Calculated properties

| compound | symmetry | system | functional | result |
|---|---|---|---|---|
| AgCuHfSe$_{3}$ | Cmcm, no. 63 | - | DFT-PBEsol | calculated electronic band gap 0.19 eV |
| Al$_{2}$GaInN$_{4}$ | R$\bar{3}$m, no. 166 | -1% biaxial strain in the (0001) plane | RS-DDH | calculated lowest direct band-gap energy E$_{dir}$ 4.051 eV |